Q: What does DFT (PBEsol) give for Al4Cu4PdSn (No. 8)?
A: The cell parameter a is 12.31 Å, the unit cell dimension b is 4.154 Å and the c is 7.006 Å.